Computed values

At the optPBE-vdW level, HfTi2Ge2 (space group P4/mbm) (remark: doubtful: it includes the strain energy of another functional's geometry) shows a formation energy per atom of -0.61 eV per atom.